Crystal  Space group  Theory  Result
TaBr4F6  No. 14  r²SCAN+rVV10  mean Bader charge (Ta) 3.28 e; mean Bader charge (Br) 0.23 e; mean Bader charge (F) -0.70 e
La4SiO2  Cmcm  r²SCAN  mean Bader charge (La) 1.21 e; mean Bader charge (Si) -1.93 e; mean Bader charge (O) -1.45 e
La2Ni5Ga4  Fmmm  r²SCAN  mean Bader charge (La) 1.49 e; mean Bader charge (Ni) -0.53 e; mean Bader charge (Ga) -0.08 e
Sr6InSi2  Immm  r²SCAN  mean Bader charge (Sr) 1.17 e; mean Bader charge (In) -2.33 e; mean Bader charge (Si) -2.03 e
Sr3Au2Al9  No. 71  r²SCAN  mean Bader charge (Sr) 1.28 e; mean Bader charge (Au) -2.49 e; mean Bader charge (Al) 0.13 e
C17H11FN4O3S2  No. 2  r²SCAN+rVV10  mean Bader charge (C) 0.22 e; mean Bader charge (H) 0.10 e; mean Bader charge (O) -0.73 e; mean Bader charge (N) -0.60 e; mean Bader charge (S) 0.19 e; mean Bader charge (F) -0.69 e
NdCoIn5  No. 123  r²SCAN  mean Bader charge (Nd) 1.23 e; mean Bader charge (Co) -0.48 e; mean Bader charge (In) -0.15 e
CaEu2Ag3Pb3  P-6m2  r²SCAN  mean Bader charge (Ca) 1.38 e; mean Bader charge (Eu) 1.32 e; mean Bader charge (Ag) -0.56 e; mean Bader charge (Pb) -0.77 e